{"formula": "tetragonal P42/nmc HfO₂ co-doped with V on 12.5% of cation sites and N on 6.25% of anion sites", "case": "stress-free, one quasi-random Hf28V4O60N4 cell", "xc": "DFT (PBEsol)", "remark": "the same calculation in r2SCAN+rVV10 missed its lab check; the tetragonal cell is distorted, and is tetragonal only on average", "E − E_Pca2_1 [meV per formula unit]": 5.2}
{"formula": "low-density a-InGaZnO₄ model with ρ = 4.75 g·cm⁻³", "case": "Zn atom (bonded to 4 O at 1.94 to 2.01 Å), defect-free, quenched sample 7", "xc": "r2SCAN with semicore states", "remark": "such values missed their lab check; a learned potential made the glass; the sign means little, as η is near 1", "C_Q (e²qQ/h) of ⁶⁷Zn [MHz]": -14.0}
{"formula": "wurtzite Al₀.₇₅Sc₀.₂₅N carrying Si on the cation sublattice at 2.08% site occupancy and C on the anion sublattice at 2.08% site occupancy", "case": "stress-free, one quasi-random Al35Sc12SiCN47 cell", "xc": "hybrid DFT (HSE06)", "remark": "the same calculation in r2SCAN+rVV10 missed its lab check", "high-frequency dielectric constant perpendicular to the c axis": 4.65, "ε_∞ parallel to c": 4.87}
{"formula": "L12 MgAg3", "sg": "Pm-3m", "xc": "RPBE + Boltzmann transport with electron-phonon scattering", "remark": "the same calculation in r2SCAN missed its lab check on Hall coefficients for a constant mean free path", "normal Hall coefficient at 295 K (low field, negative for n-type conduction) [×10⁻¹⁰ m³/C]": -0.619, "lattice-scattering-limited Hall mobility at 295 K [cm²/(V s)]": 19}
{"formula": "amorphous HfO₂ bearing 6.7 OH groups per square nanometer", "case": "O atom (bonded to H and C, and to Hf of the surface; donating an H bond to O) of intact adsorbed MeOH, coverage 0.84 per nm²", "xc": "r2SCAN on r2SCAN+rVV10 geometries", "remark": "one small patch, and a learned potential made the glass", "Bader effective charge of oxygen in the ground state [e]": -1.26, "atoms-in-molecules (AIM) charge on O with the core vacancy present and its charge counted [e]": -0.78, "number of electrons gained by the adsorbate on core-hole formation from Bader analysis, which overestimates the charge transfer": 0.20}
{"formula": "HfCp2Me2 adsorbed on bare monoclinic WO3(001)", "case": "coverage 0.92 per nm², reacted: split into HfC11H13 (on O) and CH3 (on O), 1 Hf-C bond opened", "xc": "rev-vdW-DF2//r2SCAN+rVV10", "remark": "not checked against measurements; electrons probably enter the slab's conduction band, so it's sensitive to the cell and method; other products may be lower", "E_ads for reactive adsorption from the gas phase (negative if exothermic) [eV]": -2.66}
{"formula": "wurtzite-type AlN with Sc substituting 50% of the cations in c-axis-oriented columns", "case": "stress-free, Al24Sc24N48 cell, uniform polarization reversal through the layered hexagonal structure", "xc": "HSE06 on r2SCAN+rVV10 geometries", "calculated band gap (at the transition state) [eV]": 2.07}
{"formula": "aqueous equilibrium [MoOCl(OH)3(H2O)]⁻ ⇌ [MoO2Cl(OH)2]²⁻ + H2O + H⁺", "xc": "ωB97M-V/SMD//B3LYP-D4 with 12 explicit outer waters", "remark": "this method missed its lab check; the method's mean absolute error on like measurements is 1.6 log units", "ionisation constant pKa at 25 °C": 12.5, "ΔG°_rxn(25 °C) [kJ mol⁻¹]": 71.2}